{"compound": "La3Zn2Al intermetallic", "system": "(110) surface slab, t ≈ 13 Å, outermost Al atoms replaced with Cd", "method": "DFT (PBEsol)", "avg. NN distance rNN [Å]": 3.133, "thickness d from the bottommost to the topmost atom [Å]": 10.36, "substituent–host nearest-neighbor distance in the film [Å]": 3.251}
{"compound": "ScPdSi", "space_group": "Pnma", "system": "(001) surface, 14.9 Å film", "method": "r2SCAN meta-GGA", "avg. NN distance rNN [Å]": 2.564, "slab thickness between the outermost nuclei [Å]": 13.50, "shortest interatomic distance [Å]": 2.417}
{"compound": "monoclinic manganese nickel germanide MnNi4Ge", "space_group": "C2/m", "system": "(100) slab, film thickness 15.0 Å", "method": "HSEsol", "net magnetic moment μ [μ_B/atom]": 1.04}
{"compound": "tetragonal ScPSe", "space_group": "P4/nmm", "method": "HSE06 hybrid DFT", "theoretical ε(lowest unoccupied) − ε(highest occupied) [eV]": 0.000}
{"compound": "cubic Ti6IrCu intermetallic", "space_group": "Pm-3", "method": "DFT (PBEsol)", "average volume per atom [Å3/atom]": 15.1}
{"compound": "tetragonal Nb14MoRh intermetallic", "space_group": "P4/mmm", "system": "neutral Vac(Nb) (site 2 of 5), 32-atom host supercell", "method": "mBEEF", "DOS within ~0.4 eV of EF [states/eV per atom]": 0.971}
{"compound": "rhombohedral YRh4Ga2Al intermetallic", "space_group": "R-3m", "method": "DFT (PBEsol)", "DOS within ~0.2 eV of EF [states/eV per atom]": 0.242, "Hill-averaged shear modulus GH [GPa]": 63.42, "aggregate Young's modulus Y (VRH) [GPa]": 169.0, "elastic stiffness coefficient c11 [GPa]": 280.9, "elastic stiffness coefficient c12 [GPa]": 139.8, "elastic stiffness coefficient c13 [GPa]": 129.1}
{"compound": "beta-MgMoO4", "space_group": "C2/m", "experimental value": "formation enthalpy -329.9 kcal/mol (298 K)", "method": "BLYP", "remark": "doubtful: it includes the strain energy of another functional's geometry", "formation energy from the elements [eV per atom]": -2.49}
{"compound": "tetragonal Rh4Co intermetallic", "space_group": "I4/m", "system": "(110) slab, film thickness 8.3 Å", "method": "HSE06 hybrid DFT", "DOS within ~0.2 eV of EF [states/eV per atom]": 0.453, "spin polarisation near the Fermi level [%]": -66.17, "maximum local spin moment [μ_B]": 2.460}
{"compound": "monoclinic SrCa2Zn9 intermetallic", "space_group": "C2/m", "system": "Mg(Zn) (site 3 of 3), site fraction 1/27", "method": "r2SCAN meta-GGA", "DOS within ~0.4 eV of EF [states/eV per atom]": 0.400}
{"compound": "trigonal lead cadmium selenide Pb2CdSe3", "space_group": "P-3m1", "system": "neutral Cd(i), 24-atom host supercell", "method": "HSE06 hybrid DFT", "displacement d_max of the most displaced host atom [Å]": 0.573}
{"compound": "Ti2Nb", "system": "(001) film, about 13 Å thick, with Hf for the outermost Ti", "method": "HSE06 hybrid DFT", "work function Φ [eV]": 3.28}
{"compound": "monoclinic zirconium sulfide ZrS3", "space_group": "P2_1/m", "system": "In(Zr), site fraction 1/8", "method": "rVV10", "unit-cell parameter a [Å]": 5.202, "unit-cell edge length b [Å]": 3.722, "cell length c [Å]": 9.151, "mean dopant-site bond length (CN = 8) [Å]": 2.881, "lattice volume change on a per-atom basis [%]": 2.562}
{"compound": "YbIr intermetallic", "system": "(110) surface slab, t ≈ 12 Å, outermost Ir atoms replaced with Co", "method": "DFT (PBEsol)", "remark": "4f levels left out", "theoretical energy band gap [eV]": 0.00}
{"compound": "Ca6ZnAl", "space_group": "I4/mmm", "method": "HSEsol", "DOS within ~0.2 eV of EF [states/eV per atom]": 0.594}
{"compound": "tetragonal Ag3Cu4 intermetallic", "space_group": "I4/mmm", "system": "Cd(Ag) (12-fold site), site fraction 1/15", "method": "mBEEF", "remark": "doubtful: it includes the strain energy of another functional's geometry", "energy of substitution [eV]": -0.22}